Calculated properties

[PW91] InGa2AlSb4 in Pmm2 (remark: doubtful: the gap is so narrow that the bands may be inverted): electron effective mass m* = 0.02 mₑ
[DFT (PBEsol)] CsBr in Fm-3m, on the lattice of CsCl: electron effective mass m* = 0.34 mₑ
[DFT-LDA] Cs2CdF2Cl2 in P4/mmm: electron effective mass m* = 0.43 mₑ
[mBJ] trigonal Ti2HfSr3O9 in P-3m1, no. 164: electron effective mass m* = 0.87 mₑ